Computed values

DFT (LDA) predicts that Ti2V3Mn (R-3m) has a density of states within about 0.2 eV of the Fermi level of 1.237 states/eV per atom.
r²SCAN+SOC predicts that HfV$_2$InC (P4/mmm, no. 123) has a density of states within about 0.4 eV of the Fermi level of 0.787 states/eV per atom.
DFT-PBEsol predicts that ScGa$_3$Al$_2$ (P$\bar{3}$m1, no. 164) (on the lattice of YGa3Al2) has a density of states within about 0.2 eV of the Fermi level of 0.235 states/eV per atom, a Drude plasma energy (along c) of 3.168 eV and a resistivity times mean free path, ρλ (in the basal plane) of 20.99 10⁻¹⁶ Ω m².
B1WC predicts that Be$_4$SO$_7$ (F$\bar{4}$3m, no. 216) has a calculated band gap of 2.4 eV.